Calculated properties

With HISS+SOC, we obtain for a sheet of Bi2STeI2 (space group Pm) (2 layers) (remark: doubtful) a valence band maximum below the vacuum level of 6.68 eV. Calculations on the (0001) face of Mo4Ti (space group R-3m) (13.6 Å film) with optB86b-vdW yield a density of states N(E) averaged over approximately E_F ± 0.2 eV of 0.691 states/eV per atom.